Relaxed structures from a DFT study of the reaction SiHCl3* → SiHCl2* + Cl* on Si-terminated tetragonal WSi2(112) precovered with 8.0 Cl per nm²

They can include metastable forms and reference structures, such as a clean host or a free molecule. Learned potentials proposed many of the starting structures, and made any amorphous part.

A slab (Cl10Si60W24), relaxed in rev-vdW-DF2 with the first 48 atoms held:
94
Lattice="12.8777 0 0 -3.2607 9.6582 0 0 0 27.5" pbc="T T F"
Si 3.079 3.092 6
Si 9.518 3.092 6
Si -0.154 6.311 6
Si 6.285 6.311 6
Si 3.051 9.531 6
Si 9.49 9.531 6
Si 5.51 2.3 6.67
Si 11.949 2.3 6.67
Si 2.276 5.519 6.67
Si 8.715 5.519 6.67
Si -0.957 8.739 6.67
Si 5.482 8.739 6.67
W 1.479 1.485 7.322
W 7.918 1.485 7.322
W 4.685 4.705 7.322
W 11.124 4.705 7.322
W 1.451 7.924 7.322
W 7.89 7.924 7.322
Si 3.887 0.671 7.973
Si 10.326 0.671 7.973
Si 0.654 3.89 7.973
Si 7.093 3.89 7.973
Si 3.86 7.109 7.973
Si 10.299 7.109 7.973
Si 3.085 3.098 8.643
Si 9.524 3.098 8.643
Si -0.148 6.317 8.643
Si 6.29 6.317 8.643
Si 3.057 9.537 8.643
Si 9.496 9.537 8.643
W 5.493 2.283 9.294
W 11.932 2.283 9.294
W 2.26 5.503 9.294
W 8.699 5.503 9.294
W -0.973 8.722 9.294
W 5.465 8.722 9.294
Si 1.462 1.468 9.946
Si 7.901 1.468 9.946
Si 4.668 4.688 9.946
Si 11.107 4.688 9.946
Si 1.435 7.907 9.946
Si 7.874 7.907 9.946
Si 3.893 0.676 10.616
Si 10.332 0.676 10.616
Si 0.66 3.896 10.616
Si 7.099 3.896 10.616
Si 3.866 7.115 10.616
Si 10.304 7.115 10.616
W 9.523 3.088 11.242
W 3.06 9.509 11.236
W 3.091 3.092 11.268
W -0.162 6.317 11.301
W 6.266 6.328 11.277
W 9.48 9.531 11.297
Si 5.541 2.264 11.888
Si 2.286 5.539 11.884
Si 8.717 5.518 11.881
Si 11.907 2.252 11.97
Si -0.932 8.728 12.015
Si 5.453 8.722 11.999
Si 1.465 1.497 12.561
Si 7.926 1.525 12.591
Si 11.094 4.723 12.631
Si 4.693 4.687 12.676
Si 1.499 8.018 12.728
Si 7.868 7.952 12.741
W 3.957 0.778 13.143
W 0.68 3.878 13.116
W 7.153 3.893 13.124
W 10.287 7.099 13.138
W 10.248 0.738 13.238
W 3.832 7.109 13.235
Si 0.169 6.211 13.799
Si 6.495 6.185 13.803
Si 3.05 3.086 13.857
Si -3.015 9.395 13.946
Si 5.601 2.406 14.493
Si 9.167 2.913 14.453
Si 11.587 3.095 14.5
Si 2.431 5.346 14.535
Si 8.806 5.527 14.495
Si 2.613 9.295 14.504
Si 4.975 9.469 14.554
Si 2.109 0.948 14.915
Cl -1.154 6.983 15.289
Cl 11.495 0.145 15.39
Cl 5.135 6.48 15.418
Cl 1.993 8.775 16.446
Cl 5.229 2.656 16.535
Cl 8.731 2.706 16.495
Cl -0.884 3.302 16.539
Cl 8.592 5.992 16.529
Cl 2.262 5.261 16.611
Cl 5.336 9.23 16.612
